DFT results

Crystal & Space group & Method & Remark & net magnetization [μ_B/atom] \\
\hline
cesium indium aluminum telluride Cs2InAlTe4 & C2, No. 5 & r2SCAN+rVV10 & - & 0.00 \\
cesium potassium copper oxide Cs4KCuO3 & Immm, No. 71 & r2SCAN & - & 0.00 \\
copper hafnium vanadium oxide CuHf3V8O24 & P-1, No. 2 & HSE06 & - & 0.08 \\
Heusler MgNi2In & Fm-3m & r2SCAN & - & 0.00 \\
rhodium platinum silicide RhPtSi2 & P2_1/m, No. 11 & r2SCAN & - & 0.00 \\
Al2Co6Fe14MnCr & Pmm2, No. 25 & r2SCAN & the magnetic order is undecided & 2.02 \\
Cu2Hg5Ti4Te6S2 & P-3m1 & r2SCAN & the magnetic order is undecided & 0.01 \\
tantalum gallium antimonide TaGaSb & P4/nmm, No. 129 & PBEsol & - & 0.00 \\
indium gallium aluminum arsenide In3Ga2Al4As9 & Imm2, No. 44 & r2SCAN & - & 0.00 \\
ordered TiGe1.5Si0.5 & Pmma, No. 51 & r2SCAN & - & 0.00 \\
thorium indium arsenide Th9In2As8 & R-3m, No. 166 & r2SCAN & - & 0.00 \\
W-Os-Ir compound WOsIr2 & P2/m, No. 10 & PBEsol & - & 0.00 \\